Calculated properties

trigonal TaSiC<sub>2</sub> (P3m1, No. 156), As replacing C (site 1 of 6), 1 in every 24 substituted by MACE-MPA-0 (machine-learned potential) → substitution energy 1.38 eV
monoclinic ordered Sn<sub>0.5</sub>Ge<sub>0.5</sub>Te (Cm, No. 8), Al replacing Sn, 1 in every 9 substituted by PBEsol (remark: doubtful: the cells may differ in a second way, such as a distortion that only some of them made, so their differences needn't come from the stated change) → substitution energy 0.33 eV